Calculated properties

Formula  System  Theory  Result
solid Al(C9H11F6N2O)(Me)2 (C9H11F6N2O has SMILES CN(C)CCN=C(C=C([O-])C(F)(F)F)C(F)(F)F)  molecular crystal, space group P21/c, 4 formula units per primitive cell, hypothetical packing copied from the In analogue, an ordered model of a disordered crystal  rev-vdW-DF2  mean Al-O bond length 1.968 Å; mean Al-N bond length 2.134 Å; mean Al-C bond length 1.995 Å; shortest intermolecular F-H contact 2.33 Å; shortest intermolecular F-C contact 2.94 Å; shortest intermolecular H-H contact 2.22 Å
solid Al2(C12H18N2O2)(Me)4 (C12H18N2O2 has SMILES CC([O-])=CC(C)=NCCN=C(C)C=C(C)[O-])  molecular crystal, space group P-1, 1 formula unit per primitive cell  rev-vdW-DF2  mean Al-O bond length 1.822 Å; mean Al-N bond length 1.942 Å; mean Al-C bond length 1.980 Å; shortest intermolecular C-H contact 2.66 Å; shortest intermolecular H-H contact 2.21 Å; shortest intermolecular O-H contact 2.53 Å